Simulation summary

Formula & Space group & Functional & Result \\
\hline
Ti$_6$CCl$_{14}$ & No. 64 & r2SCAN+U & volume per atom 23 Å³/atom \\
NiLi$_2$O$_3$ & No. 15 & r2SCAN+U & compression modulus 133 GPa \\
GaZn$_4$Ba$_4$Li$_4$K$_3$F$_{24}$ & No. 160 & DFT (r2SCAN) & compression modulus 67 GPa \\
spinel WNa$_2$O$_4$ & - & r2SCAN+U & net magnetization 0.0 μB per atom \\